Relaxed structures from a DFT study of an In dangling bond (backed by two P and one O) near the interface of HfO2 on In-terminated InP(001)

They can include metastable forms and reference structures, such as a clean host or a free molecule. Learned potentials proposed many of the starting structures, and made any amorphous part.

A reaction's end (H4Hf40In48NO91P40, net moment 1 μB), relaxed in r2SCAN:
224
Lattice="11.8136 0 0 0 11.8136 0 -0.8021 0.7051 27.9106" pbc="T T T"
In 9.244 5.444 0.118
O 1.243 1.676 0.21
In 11.742 8.788 0.264
In 5.277 9.416 0.338
In 8.676 0.703 0.693
In 11.634 3.346 0.766
In 2.68 0.215 1.142
P 7.071 4.609 1.475
P 9.99 7.545 1.599
P 4.032 7.65 1.628
P 1.43 4.996 1.728
P 7.14 10.699 1.687
P 4.273 1.982 1.838
P 1.025 10.419 1.971
P 10.159 1.914 2.231
In 5.624 6.132 3.002
In 8.594 9.095 3.133
In 11.539 6.212 3.19
In 5.678 0.338 3.273
In 2.686 3.43 3.277
In 8.404 3.392 3.326
In 2.669 9.01 3.335
In 11.521 0.189 3.499
P 7.064 7.616 4.58
P 1.27 1.788 4.72
P 4.217 4.807 4.741
P 10.027 4.777 4.725
P 4.164 10.61 4.686
P 7.091 1.778 4.807
P 1.148 7.621 4.8
P 9.966 10.516 4.793
In 5.629 9.078 6.144
In 8.556 0.246 6.247
In 2.691 0.274 6.21
In 11.493 3.213 6.162
In 5.587 3.264 6.233
In 2.669 6.173 6.239
In 8.525 6.218 6.188
In 11.504 9.109 6.265
P 10.065 1.706 7.688
P 4.129 1.766 7.692
P 1.151 4.687 7.654
P 7.081 4.715 7.706
P 10.013 7.633 7.701
P 4.138 7.662 7.697
P 7.091 10.534 7.668
P 1.183 10.617 7.689
In 5.612 0.231 9.083
In 2.609 3.23 9.143
In 8.56 3.182 9.134
In 11.496 6.149 9.154
In 5.575 6.16 9.201
In 2.623 9.109 9.175
In 8.561 9.083 9.199
In 11.51 12.038 9.222
P 7.091 1.656 10.585
P 1.164 1.77 10.65
P 10.035 4.647 10.601
P 4.138 10.612 10.572
P 4.022 4.716 10.67
P 1.127 7.63 10.656
P 7.093 7.598 10.671
P 10.086 10.477 10.708
In 5.526 3.122 11.965
In 5.587 9.132 12.044
In 2.678 12.088 12.033
In -0.261 3.298 12.138
In 8.565 6.056 12.12
In 8.539 11.945 12.078
In 2.511 6.175 12.227
In -0.338 8.952 12.32
P 10.01 1.716 13.437
P 6.983 4.545 13.443
P 4.1 7.745 13.549
P 1.319 10.574 13.514
P 4.161 1.68 13.602
P 7.032 10.53 13.601
P 9.986 7.359 13.745
P 0.952 4.815 13.785
In 11.365 11.894 14.708
In 8.303 2.912 14.839
In 2.82 3.458 14.75
In 5.602 6.15 14.793
In 8.399 8.906 15
In 2.956 9.405 15.102
In 5.742 12.128 15.114
O 10.19 10.207 15.171
O 3.98 5.088 15.611
In 11.01 6.011 15.787
O 7.229 1.501 15.935
O 9.489 4.325 15.879
O 7.086 7.176 15.877
O 4.456 10.631 16.05
H 2.102 8.919 16.51
O -0.401 7.937 16.737
O 2.507 3.08 16.8
O -0.165 11.82 16.767
Hf 10.723 9.864 17.047
O 0.95 5.644 17.144
O 8.618 9.045 17.148
Hf 3.129 5.114 17.45
O 5.057 1.155 17.595
O 6.988 3.611 17.699
Hf 8.92 4.084 17.776
O 6.815 11.236 17.774
O 9.111 2.042 17.909
O 10.253 5.756 17.922
O 2.987 7.118 17.859
Hf 7.173 7.39 17.862
O -0.033 2.81 17.96
Hf 4.835 10.851 17.99
Hf 7.107 1.51 18.15
Hf 3.384 2.008 18.236
Hf 0.969 7.542 18.24
O 5.807 8.798 18.253
O 0.596 9.539 18.349
O 9.75 11.133 18.301
Hf 10.934 1.07 18.384
O 4.387 3.841 18.355
O 5.456 6.296 18.356
O 2.931 11.776 18.444
Hf 0.062 4.541 18.801
O 7.835 5.59 18.932
Hf 8.106 10.166 19.004
O 2.032 4.834 19.22
Hf 5.982 4.536 19.433
Hf 4.241 7.661 19.43
O 8.492 7.967 19.379
O 9.918 4.127 19.585
O 3.98 9.762 19.556
O 0.463 11.886 19.624
Hf 1.877 10.414 19.693
O 6.294 2.554 19.848
O -0.227 6.845 19.893
O 7.723 12.24 19.895
Hf 9.496 6.321 20.015
O 2.135 8.165 19.965
O 3.081 2.463 20.158
O 10.389 1.461 20.497
O 4.131 5.629 20.496
O 6.793 9.786 20.596
O 9.513 10.103 20.575
O 4.99 12.073 20.656
O 0.289 4.04 20.793
Hf 2.296 4.273 21.176
Hf 10.954 11.44 21.244
O 0.537 9.867 21.35
Hf 6.743 1.331 21.404
Hf 10.215 3.252 21.44
O 4.858 7.994 21.395
O 6.463 4.951 21.464
Hf 4.995 10.2 21.493
O 2.834 11.05 21.535
O 9.269 5.165 21.701
Hf 0.96 7.762 21.719
Hf 3.35 1.223 21.75
O 8.219 2.684 22.038
Hf 8.212 9.847 22.081
O 1.936 2.634 22.311
Hf 4.994 6.119 22.311
O 1.8 5.956 22.363
O 8.227 7.902 22.419
O 4.973 2.029 22.539
O 6.691 11.313 22.608
O 0.433 12.217 22.636
O 9.668 11.192 22.81
O -0.501 7.696 22.944
O 3.871 4.5 23.033
O 2.266 8.72 23.001
Hf 7.816 4.542 23.124
O -0.66 3.323 23.239
Hf 1.615 10.639 23.288
O 4.615 10.158 23.482
O 2.754 0.777 23.797
O 6.521 6.042 23.811
Hf 0.741 2.005 23.933
O 4.025 6.786 24.091
O 9.083 5.856 24.235
O 8.091 9.747 24.177
O 6.457 3.28 24.259
O -0.078 9.97 24.332
Hf 4.509 2.959 24.37
Hf 2.233 5.638 24.398
Hf 8.068 7.65 24.405
O 8.87 3.347 24.614
O 2.155 3.553 24.667
Hf 6.312 10.738 24.74
O 10.837 0.833 24.776
O 0.195 5.846 24.756
O 6.004 8.427 24.756
Hf 3.71 8.773 24.811
Hf 9.868 10.766 24.778
Hf -0.129 7.976 24.921
O 5.325 0.868 25.048
Hf 10.45 4.562 25.028
O 2.422 10.347 25.137
O 7.989 12.004 25.127
O 1.96 7.551 25.289
O 9.78 8.469 25.407
Hf 7.625 2.081 25.505
Hf 5.509 6.512 25.674
O -0.105 3.098 25.777
Hf 3.413 12.056 25.788
O 4.852 4.617 25.861
O 1.401 1.135 25.974
O 4.736 10.364 26.142
O 3.675 2.363 26.363
O 7.369 6.799 26.356
O 4.177 7.673 26.635
Hf -0.711 1.167 26.673
Hf 1.801 3.214 26.653
O 2.174 5.168 26.723
H 8.299 9.537 26.705
N 7.33 9.843 26.777
O 10.44 11.045 26.831
O 9.217 1.823 26.971
O 9.979 4.962 26.967
H 6.824 8.982 26.977
O 0.252 8.206 27.066
O 6.651 2.466 27.258
In 2.053 7.147 27.507
H 7.281 10.43 27.606
In 4.988 3.617 27.777
O 3.148 11.681 27.79

A reaction's end (H4Hf40In48NO91P40, net moment 1 μB), relaxed in r2SCAN:
224
Lattice="11.8136 0 0 0 11.8136 0 -0.8021 0.7051 27.9106" pbc="T T T"
In 9.239 5.439 0.144
O 1.104 1.838 0.222
In 11.727 8.788 0.281
In 5.39 9.263 0.334
In 8.67 0.699 0.702
In 11.584 3.414 0.834
In 2.664 0.145 0.879
P 7.057 4.611 1.49
P 9.978 7.548 1.617
P 4.181 1.947 1.75
P 4.031 7.614 1.651
P 7.169 10.667 1.692
P 1.411 5.045 1.77
P 1.036 10.441 1.927
P 10.123 1.922 2.255
In 5.615 6.11 3.032
In 5.628 0.329 3.193
In 2.67 3.413 3.243
In 11.523 6.244 3.226
In 8.604 9.098 3.16
In 8.372 3.387 3.349
In 2.665 9.034 3.313
In 11.533 0.202 3.471
P 7.058 7.614 4.588
P 1.262 1.794 4.715
P 4.196 4.778 4.737
P 10.009 4.779 4.732
P 4.157 10.618 4.671
P 7.035 1.754 4.777
P 1.15 7.655 4.805
P 9.987 10.527 4.789
In 5.618 9.084 6.134
In 8.536 0.249 6.215
In 2.683 0.277 6.198
In 5.571 3.25 6.232
In 11.481 3.214 6.157
In 2.661 6.175 6.222
In 8.513 6.217 6.197
In 11.502 9.123 6.279
P 1.141 4.691 7.644
P 10.045 1.705 7.673
P 4.114 1.762 7.697
P 7.066 4.707 7.704
P 10.007 7.637 7.701
P 4.129 7.662 7.688
P 7.085 10.537 7.657
P 1.182 10.629 7.696
In 5.606 0.229 9.077
In 2.595 3.233 9.139
In 8.551 3.181 9.13
In 11.495 0.233 9.214
In 11.489 6.149 9.15
In 5.564 6.161 9.194
In 2.618 9.108 9.171
In 8.551 9.086 9.193
P 7.08 1.656 10.583
P 1.15 1.775 10.648
P 10.027 4.647 10.597
P 4.133 10.611 10.57
P 4.011 4.718 10.666
P 1.121 7.63 10.654
P 7.084 7.599 10.666
P 10.076 10.479 10.703
In 5.513 3.124 11.959
In 5.581 9.131 12.041
In 2.667 12.09 12.025
In -0.27 3.302 12.139
In 8.558 6.057 12.114
In 8.53 11.945 12.074
In 2.503 6.176 12.226
In -0.346 8.954 12.312
P 10.002 1.714 13.435
P 6.976 4.545 13.436
P 4.093 7.747 13.548
P 1.313 10.574 13.509
P 4.15 1.682 13.599
P 7.026 10.53 13.6
P 9.977 7.363 13.743
P 0.945 4.816 13.79
In 11.359 11.892 14.704
In 8.292 2.908 14.831
In 2.813 3.46 14.758
In 5.598 6.152 14.786
In 8.393 8.91 15.003
In 2.95 9.408 15.101
In 5.734 12.13 15.106
O 10.183 10.208 15.178
O 3.981 5.09 15.614
In 11.01 6.021 15.782
O 7.213 1.506 15.938
O 9.475 4.327 15.865
O 7.074 7.177 15.883
O 4.448 10.639 16.053
H 2.101 8.924 16.511
O -0.401 7.946 16.744
O 2.51 3.086 16.81
O -0.167 11.82 16.765
O 0.953 5.655 17.142
Hf 10.722 9.87 17.052
O 8.607 9.049 17.151
Hf 3.134 5.124 17.451
O 5.05 1.159 17.61
O 6.977 3.614 17.708
Hf 8.91 4.093 17.76
O 6.806 11.24 17.783
O 9.104 2.05 17.905
O 10.248 5.761 17.903
O 2.985 7.127 17.871
Hf 7.16 7.397 17.865
O -0.037 2.814 17.954
Hf 4.825 10.854 17.993
Hf 7.1 1.515 18.155
Hf 0.966 7.55 18.248
Hf 3.381 2.014 18.253
O 5.792 8.804 18.259
O 9.742 11.14 18.3
Hf 10.929 1.075 18.377
O 4.382 3.849 18.37
O 5.445 6.301 18.377
O 0.601 9.547 18.359
O 2.928 11.781 18.459
Hf 0.059 4.548 18.789
O 7.83 5.599 18.926
Hf 8.1 10.17 19.008
O 2.03 4.838 19.214
Hf 5.982 4.537 19.441
Hf 4.234 7.67 19.446
O 8.483 7.975 19.38
O 9.912 4.138 19.564
O 3.977 9.773 19.577
O 0.461 11.892 19.62
Hf 1.874 10.42 19.713
O 6.282 2.555 19.858
O -0.233 6.85 19.889
O 7.712 12.246 19.904
Hf 9.491 6.333 20.01
O 2.134 8.169 19.982
O 3.087 2.461 20.181
O 10.376 1.462 20.482
O 4.112 5.629 20.521
O 6.795 9.789 20.608
O 9.515 10.11 20.574
O 4.977 12.084 20.686
O 0.283 4.05 20.782
Hf 2.294 4.302 21.167
Hf 10.957 11.445 21.239
Hf 6.728 1.329 21.411
Hf 10.183 3.259 21.4
O 4.857 7.993 21.409
O 0.536 9.872 21.361
O 6.453 4.944 21.474
Hf 4.998 10.207 21.507
O 2.83 11.061 21.576
O 9.247 5.169 21.684
Hf 0.974 7.779 21.747
Hf 3.327 1.233 21.783
O 8.212 2.684 22.033
Hf 8.228 9.85 22.087
O 1.934 2.669 22.312
Hf 4.995 6.119 22.328
O 1.812 5.964 22.383
O 8.253 7.902 22.414
O 4.947 2.009 22.584
O 6.706 11.314 22.614
O 0.451 12.239 22.6
O 9.698 11.191 22.824
O -0.49 7.683 22.965
O 2.265 8.741 23.035
O 3.87 4.508 23.073
Hf 7.817 4.529 23.135
O 11.123 3.332 23.194
Hf 1.609 10.664 23.339
O 4.629 10.163 23.495
O 6.537 6.037 23.816
O 2.666 0.808 23.913
Hf 0.7 2.066 23.863
O 4.038 6.795 24.11
O 9.102 5.834 24.234
O 8.121 9.739 24.176
O 6.455 3.282 24.269
Hf 4.5 2.968 24.406
Hf 2.254 5.626 24.424
Hf 8.089 7.643 24.399
O -0.055 9.948 24.355
O 8.876 3.323 24.624
O 2.154 3.531 24.697
O 6.042 8.417 24.744
Hf 6.347 10.73 24.739
O 10.999 0.774 24.818
O 0.21 5.818 24.774
Hf 3.726 8.78 24.827
Hf 9.898 10.75 24.8
Hf -0.112 7.952 24.943
O 5.371 0.854 25.086
Hf 10.447 4.548 25.051
O 8.03 12.004 25.109
O 2.447 10.356 25.183
O 1.977 7.536 25.321
O 9.797 8.464 25.41
Hf 7.608 2.065 25.515
O -0.057 3.019 25.708
Hf 5.531 6.519 25.686
O 4.846 4.632 25.877
Hf 3.481 12.026 25.875
O 4.79 10.324 26.129
O 3.686 2.362 26.349
O 7.393 6.796 26.362
O 1.483 1.006 26.519
Hf -0.713 1.181 26.729
Hf 1.792 3.212 26.698
O 4.219 7.699 26.654
H 8.361 9.563 26.71
O 2.178 5.161 26.762
N 7.384 9.841 26.773
O 10.405 11.047 26.851
O 9.2 1.813 26.97
O 10.002 4.958 26.957
H 6.904 8.961 26.96
O 0.245 8.205 27.08
O 6.641 2.466 27.272
In 2.031 7.135 27.547
H 7.313 10.419 27.607
In 4.981 3.623 27.799
O 3.41 11.627 27.875

A reaction's end (H4Hf40In48NO91P40, net moment 1 μB), relaxed in r2SCAN under constraints:
224
Lattice="11.8136 0 0 0 11.8136 0 -0.8021 0.7051 27.9106" pbc="T T T"
In 5.952 9.319 0.132
O 1.147 1.85 0.238
In 9.132 5.605 0.154
In 11.764 8.773 0.243
In 8.737 0.759 0.74
In 2.855 0.028 0.849
H 6.688 7.779 0.756
In 11.707 3.426 0.865
P 7.162 4.546 1.501
P 10.062 7.523 1.633
P 4.126 7.661 1.594
P 4.239 1.939 1.748
P 1.488 5.102 1.783
P 7.275 10.826 1.816
P 1.108 10.434 1.888
P 10.209 1.995 2.275
In 5.699 6.171 2.964
In 8.621 9.123 3.149
In 2.735 3.422 3.234
In 5.709 0.396 3.261
In 11.612 6.254 3.281
In 2.761 9.043 3.28
In 11.632 0.23 3.429
In 8.45 3.388 3.423
P 7.114 7.627 4.585
P 1.331 1.814 4.715
P 4.291 4.802 4.687
P 10.079 10.538 4.741
P 4.208 10.648 4.671
P 10.077 4.809 4.77
P 1.238 7.694 4.809
P 7.097 1.802 4.854
In 5.664 9.105 6.123
In 8.614 0.236 6.2
In 2.741 0.293 6.203
In 11.547 3.221 6.168
In 2.745 6.181 6.193
In 8.565 6.251 6.213
In 5.617 3.305 6.26
In 11.571 9.156 6.271
P 1.212 4.712 7.63
P 7.141 10.547 7.645
P 10.101 1.708 7.667
P 4.163 1.788 7.698
P 7.119 4.746 7.722
P 4.183 7.676 7.679
P 10.068 7.672 7.696
P 1.236 10.653 7.702
In 5.657 0.242 9.065
In 2.638 3.247 9.142
In 8.595 3.185 9.12
In 11.543 6.165 9.134
In 11.539 0.243 9.222
In 5.606 6.186 9.206
In 2.662 9.114 9.165
In 8.595 9.101 9.194
P 7.122 1.667 10.577
P 1.188 1.79 10.646
P 10.07 4.661 10.576
P 1.159 7.645 10.649
P 4.175 10.624 10.556
P 4.049 4.735 10.663
P 7.125 7.62 10.669
P 10.112 10.494 10.705
In 5.545 3.131 11.95
In 5.608 9.143 12.042
In 2.699 12.094 12.015
In -0.241 3.313 12.132
In 8.589 6.057 12.103
In 8.559 11.954 12.076
In 2.531 6.181 12.223
In -0.32 8.959 12.311
P 10.027 1.729 13.431
P 7 4.552 13.428
P 4.118 7.752 13.541
P 1.331 10.586 13.499
P 4.176 1.689 13.585
P 7.046 10.542 13.598
P 9.994 7.368 13.734
P 0.965 4.829 13.78
In 2.824 3.457 14.741
In 11.372 11.896 14.7
In 8.304 2.906 14.828
In 5.607 6.144 14.784
In 8.4 8.908 14.996
In 2.955 9.406 15.088
In 5.742 12.132 15.104
O 10.189 10.214 15.163
O 3.983 5.088 15.605
In 10.988 6.025 15.784
O 7.215 1.514 15.933
O 9.468 4.333 15.866
O 7.082 7.172 15.878
O 4.444 10.645 16.033
H 2.097 8.925 16.495
O -0.42 7.954 16.732
O 2.493 3.08 16.79
O -0.182 11.831 16.761
Hf 10.706 9.88 17.045
O 0.925 5.655 17.13
O 8.599 9.06 17.142
Hf 3.106 5.116 17.433
O 5.033 1.163 17.594
O 6.956 3.622 17.701
Hf 8.888 4.102 17.761
O 6.786 11.246 17.772
O 9.083 2.06 17.905
O -0.066 2.829 17.944
O 10.221 5.773 17.902
O 2.961 7.118 17.851
Hf 7.145 7.4 17.862
Hf 4.806 10.858 17.976
Hf 7.082 1.52 18.153
Hf 3.362 2.014 18.241
Hf 0.945 7.554 18.233
O 5.769 8.807 18.237
O 0.579 9.552 18.344
O 9.725 11.15 18.294
Hf 10.908 1.086 18.372
O 4.359 3.849 18.354
O 5.431 6.305 18.37
O 2.906 11.782 18.437
Hf 0.03 4.558 18.786
O 7.808 5.604 18.931
Hf 8.082 10.178 19.002
O 2.005 4.83 19.197
Hf 5.958 4.535 19.436
Hf 4.213 7.67 19.423
O 8.466 7.981 19.37
O 9.885 4.153 19.568
O 3.952 9.772 19.554
O 0.435 11.901 19.613
Hf 1.847 10.432 19.7
O 6.263 2.554 19.85
O -0.254 6.853 19.88
O 7.69 12.247 19.894
Hf 9.463 6.339 20.018
O 2.111 8.17 19.961
O 3.066 2.457 20.173
O 10.346 1.474 20.472
O 4.091 5.6 20.506
O 6.783 9.779 20.594
O 9.484 10.118 20.568
O 4.952 12.086 20.671
O 0.259 4.049 20.775
Hf 2.276 4.287 21.148
Hf 10.913 11.457 21.231
O 0.486 9.872 21.342
Hf 6.707 1.325 21.412
Hf 10.164 3.269 21.404
O 4.846 7.969 21.372
O 6.44 4.924 21.466
Hf 4.984 10.203 21.465
O 2.782 11.073 21.547
O 9.222 5.174 21.695
Hf 0.939 7.777 21.715
Hf 3.297 1.229 21.784
O 8.197 2.68 22.045
Hf 8.208 9.853 22.092
O 1.896 2.665 22.299
Hf 4.978 6.1 22.304
O 1.773 5.952 22.363
O 8.245 7.899 22.414
O 4.929 1.992 22.583
O 6.702 11.322 22.592
O 0.401 12.261 22.584
O 9.682 11.175 22.837
O -0.516 7.64 22.942
O 2.235 8.754 22.976
O 3.842 4.482 23.059
Hf 7.809 4.519 23.144
O 11.072 3.341 23.211
Hf 1.536 10.669 23.304
O 4.611 10.133 23.421
O 6.517 6.013 23.799
O 2.635 0.806 23.895
Hf 0.647 2.086 23.851
O 4 6.767 24.06
O 8.092 9.729 24.183
O 6.448 3.25 24.268
O 9.081 5.821 24.278
O -0.118 9.92 24.324
Hf 4.488 2.952 24.398
Hf 2.2 5.607 24.376
Hf 8.055 7.649 24.4
O 8.864 3.326 24.67
O 2.112 3.516 24.694
O 6.018 8.387 24.709
Hf 3.655 8.779 24.74
Hf 6.311 10.717 24.741
O 0.141 5.773 24.814
Hf 9.848 10.728 24.833
O 11.034 0.752 24.852
Hf -0.162 7.93 24.911
O 5.36 0.827 25.09
O 2.351 10.346 25.129
O 8.04 12.001 25.09
Hf 10.37 4.564 25.196
O 1.916 7.508 25.224
O 9.765 8.441 25.421
Hf 7.598 2.04 25.522
Hf 5.478 6.524 25.642
O -0.089 3.024 25.751
Hf 3.453 11.974 25.845
O 4.848 4.615 25.876
O 4.648 10.259 25.944
O 3.68 2.345 26.334
O 7.345 6.8 26.344
O 1.513 0.957 26.598
O 4.114 7.644 26.568
Hf 1.8 3.206 26.702
Hf -0.684 1.16 26.762
O 2.158 5.149 26.778
H 7.274 9.022 26.806
N 7.05 10.014 26.836
O 10.398 11.037 26.87
O 9.227 1.807 26.981
O 9.849 5.045 27.14
O 0.272 8.184 27.052
O 6.668 2.454 27.285
H 7.85 10.456 27.278
In 2.1 7.171 27.472
In 4.996 3.587 27.77
O 3.618 11.536 27.848

A reaction's end (H4Hf40In48NO91P40, net moment 1 μB), relaxed in HSE06:
224
Lattice="11.8136 0 0 0 11.8136 0 -0.8021 0.7051 27.9106" pbc="T T T"
In 9.236 5.456 0.141
O 1.253 1.677 0.21
In 11.765 8.804 0.277
In 5.267 9.446 0.355
In 8.674 0.703 0.712
In 11.63 3.359 0.779
In 2.685 0.228 1.158
P 7.079 4.597 1.505
P 10.016 7.555 1.613
P 4.045 7.651 1.627
P 1.442 4.985 1.743
P 7.144 10.7 1.71
P 4.288 1.978 1.86
P 1.044 10.423 1.993
P 10.171 1.907 2.236
In 5.631 6.132 3.01
In 8.606 9.09 3.143
In 11.551 6.204 3.195
In 5.687 0.337 3.295
In 2.695 3.424 3.291
In 8.426 3.385 3.338
In 2.685 9.004 3.339
In 11.527 0.186 3.508
P 7.074 7.613 4.585
P 1.276 1.782 4.728
P 4.226 4.804 4.746
P 10.042 4.772 4.731
P 4.173 10.604 4.694
P 7.106 1.776 4.815
P 1.162 7.616 4.799
P 9.975 10.512 4.8
In 5.64 9.074 6.146
In 2.698 0.267 6.211
In 11.504 3.21 6.167
In 5.598 3.261 6.233
In 2.678 6.17 6.239
In 8.536 6.211 6.185
In 8.565 0.241 6.251
In 11.515 9.1 6.261
P 10.075 1.702 7.686
P 4.137 1.761 7.686
P 1.161 4.684 7.653
P 7.093 4.709 7.702
P 10.025 7.626 7.695
P 4.148 7.658 7.694
P 7.099 10.53 7.668
P 1.192 10.608 7.684
In 2.619 3.224 9.136
In 8.571 3.179 9.128
In 11.502 6.141 9.149
In 5.617 12.04 9.077
In 5.587 6.156 9.189
In 2.631 9.103 9.168
In 8.573 9.075 9.188
In 11.519 12.031 9.21
P 7.098 1.653 10.571
P 1.169 1.764 10.635
P 10.045 4.64 10.597
P 1.134 7.624 10.645
P 4.143 10.607 10.564
P 4.033 4.713 10.652
P 7.107 7.59 10.656
P 10.097 10.469 10.693
In 5.535 3.124 11.944
In 5.597 9.12 12.02
In 2.678 12.085 12.018
In -0.252 3.284 12.13
In 8.573 6.048 12.111
In 8.55 11.94 12.051
In 2.518 6.166 12.207
In -0.329 8.943 12.304
P 10.011 1.704 13.423
P 6.987 4.542 13.426
P 4.108 7.739 13.52
P 1.316 10.574 13.498
P 4.168 1.682 13.57
P 7.052 10.513 13.569
P 9.991 7.353 13.738
P 0.969 4.802 13.766
In 2.839 3.455 14.74
In 11.352 11.876 14.698
In 8.3 2.901 14.82
In 5.6 6.145 14.773
In 8.403 8.899 14.994
In 2.975 9.414 15.064
In 5.758 12.119 15.052
O 10.191 10.19 15.166
O 3.986 5.089 15.605
In 11.004 6.009 15.782
O 7.196 1.514 15.913
O 9.472 4.311 15.865
O 7.062 7.171 15.872
O 4.464 10.658 16.011
H 2.154 8.912 16.483
O -0.405 7.929 16.737
O 2.518 3.073 16.784
O -0.196 11.821 16.752
Hf 10.72 9.86 17.044
O 0.943 5.637 17.136
O 8.606 9.045 17.136
Hf 3.106 5.103 17.433
O 5.049 1.15 17.625
O 6.983 3.604 17.714
Hf 8.915 4.074 17.765
O 6.804 11.236 17.776
O 9.096 2.033 17.899
O 10.254 5.734 17.901
O 2.979 7.102 17.865
Hf 7.163 7.4 17.855
O -0.047 2.8 17.957
Hf 4.825 10.85 17.96
Hf 7.088 1.509 18.15
Hf 3.38 2.011 18.244
Hf 0.962 7.538 18.237
O 5.79 8.806 18.235
O 0.609 9.536 18.325
O 9.746 11.118 18.3
Hf 10.913 1.065 18.38
O 4.378 3.853 18.353
O 5.467 6.315 18.4
O 2.926 11.778 18.436
Hf 0.057 4.531 18.794
O 7.839 5.59 18.907
Hf 8.093 10.173 19.012
O 2.024 4.814 19.208
Hf 5.978 4.536 19.432
Hf 4.232 7.669 19.431
O 8.487 7.964 19.37
O 3.976 9.771 19.55
O 9.913 4.128 19.577
O 0.441 11.872 19.616
Hf 1.869 10.419 19.688
O 6.283 2.555 19.856
O -0.234 6.836 19.872
O 7.702 12.246 19.892
Hf 9.49 6.31 19.992
O 2.124 8.174 19.959
O 3.073 2.457 20.165
O 10.384 1.462 20.499
O 4.109 5.62 20.515
O 6.784 9.787 20.603
O 9.49 10.116 20.582
O 4.983 12.083 20.696
O 0.282 4.039 20.785
Hf 2.29 4.275 21.17
Hf 10.946 11.44 21.244
O 0.534 9.871 21.347
Hf 6.729 1.338 21.409
Hf 10.21 3.259 21.439
O 4.844 7.992 21.388
O 6.458 4.967 21.465
Hf 4.987 10.202 21.495
O 2.826 11.057 21.532
O 9.264 5.169 21.689
Hf 0.971 7.77 21.727
Hf 3.348 1.231 21.767
O 8.213 2.697 22.04
Hf 8.199 9.854 22.098
O 1.937 2.646 22.317
Hf 4.985 6.12 22.316
O 1.802 5.956 22.363
O 8.206 7.918 22.447
O 4.966 2.046 22.556
O 6.688 11.315 22.614
O 0.422 12.223 22.632
O 9.671 11.173 22.818
O -0.481 7.706 22.955
O 2.265 8.728 22.999
O 3.875 4.511 23.066
Hf 7.812 4.549 23.125
O -0.668 3.328 23.238
Hf 1.606 10.646 23.284
O 4.625 10.144 23.487
O 2.73 0.767 23.794
O 6.513 6.041 23.822
Hf 0.734 2.011 23.93
O 4.022 6.791 24.101
O 9.072 5.859 24.24
O 8.079 9.759 24.196
O 6.467 3.277 24.28
O -0.078 9.979 24.342
Hf 4.521 2.972 24.392
Hf 2.226 5.646 24.402
Hf 8.064 7.66 24.424
O 8.874 3.36 24.619
O 2.145 3.559 24.67
Hf 6.3 10.75 24.75
O 10.832 0.834 24.784
O 0.188 5.857 24.767
O 6.001 8.426 24.784
Hf 3.709 8.775 24.822
Hf 9.866 10.768 24.787
Hf -0.124 7.989 24.929
Hf 10.446 4.574 25.04
O 5.29 0.864 25.05
O 2.424 10.351 25.13
O 7.975 12.019 25.126
O 1.955 7.558 25.287
O 9.782 8.484 25.402
Hf 7.649 2.092 25.524
Hf 5.506 6.512 25.683
O -0.113 3.101 25.78
Hf 3.395 12.06 25.792
O 4.869 4.612 25.903
O 1.393 1.15 25.967
O 4.725 10.367 26.16
O 3.666 2.371 26.374
O 7.362 6.805 26.379
Hf 1.796 3.224 26.648
O 4.161 7.662 26.635
Hf -0.706 1.175 26.674
O 2.167 5.18 26.718
H 8.302 9.624 26.76
N 7.317 9.867 26.794
O 10.456 11.049 26.842
H 6.85 8.976 26.938
O 9.216 1.812 26.992
O 9.972 4.962 26.984
O 0.264 8.216 27.082
O 6.652 2.45 27.276
In 2.056 7.149 27.507
H 7.197 10.425 27.634
In 5.003 3.607 27.801
O 3.133 11.691 27.798
